First-principles data

Y₂O₂(CO₃) in Cmcm, temperature: 300
functional: r2SCAN
lattice thermal conductivity in its best direction at 300 K by the Boltzmann equation in r2SCAN: 3.83 W/(m K)
mean lattice thermal conductivity with one isotope of each element at 300 K by the Boltzmann equation in r2SCAN: 3.53 W/(m K)
share of the heat-carrying phonons' scattering that is by four-phonon collisions at 300 K by the Boltzmann equation in r2SCAN: 13.4 %
free path beyond which half of the heat is carried at 300 K by the Boltzmann equation in r2SCAN: 17.9 nm
lattice thermal conductivity along a at 300 K by the Boltzmann equation in r2SCAN: 3.64 W/(m K)
lattice thermal conductivity along b at 300 K by the Boltzmann equation in r2SCAN: 3.08 W/(m K)